Computed values

HSEsol gives Zr4CN (space group Cmmm) (ε_biax = +2% in the (010) plane) a computed band gap of 0.00 eV.